clean Si(001)-2×1 with a lateral cell of four dimers, reaction SiH3CH3(g) → SiH2CH3* + H* (dissociative adsorption) at the two atoms of one dimer (bare Si and bare Si), A = 1.18 nm² per surface cell by transition-state theory on RPBE//r2SCAN+rVV10 (remark: r2SCAN+rVV10 missed its lab check on barriers) -> common logarithm of the barrier-crossing frequency per free site, in s⁻¹, from the gas at 1 Torr and 400 °C -0.7, common logarithm of the barrier-crossing frequency per free site, in s⁻¹, from the gas at 1 Torr and 600 °C -0.1, common logarithm of the barrier-crossing frequency per free site, in s⁻¹, from the gas at 1 Torr and 800 °C 0.3, common logarithm of the barrier-crossing frequency per free site, in s⁻¹, from the gas at 1 Torr and 1000 °C 0.7
low-cristobalite SiO2(101) with 4.9 single silanol groups per square nanometre, reaction O-MoCl4* + SiH4 → O-MoHCl3* + SiH3Cl (ligand swap with a co-reactant; following O-H* + MoCl5 → O-MoCl4* + HCl; the grafted Mo is bonded to one O of the surface), A = 1.63 nm² per surface cell by transition-state theory on r2SCAN+rVV10 (remark: not checked against measurements) -> common logarithm of the barrier-crossing frequency per free site, in s⁻¹, from the gas at 1 Torr and 100 °C -4.6, common logarithm of the barrier-crossing frequency per free site, in s⁻¹, from the gas at 1 Torr and 200 °C -3.2, common logarithm of the barrier-crossing frequency per free site, in s⁻¹, from the gas at 1 Torr and 300 °C -2.2, common logarithm of the barrier-crossing frequency per free site, in s⁻¹, from the gas at 1 Torr and 400 °C -1.5, log10(k/s⁻¹) from the adsorbed state at 100 °C 3.9